First-principles data

DFT (r2SCAN) run on low-density a-InGaZnO₄ model with ρ = 5.53 g·cm⁻³, O atom (bonded to 1 In, 2 Ga and 1 Zn; 2.70 Å from the defect) at interstitial H (charge +1; as a hydroxyl; nearest metals Zn at 2.3 Å, Ga at 2.4 Å, Zn at 2.8 Å, Zn at 2.9 Å and Zn at 3.1 Å) (remark: such values missed their lab check; a learned potential made the glass) finished: ¹⁷O quadrupolar coupling constant C_Q = -3.93 MHz, asymmetry parameter of the nuclear quadrupole interaction = 0.38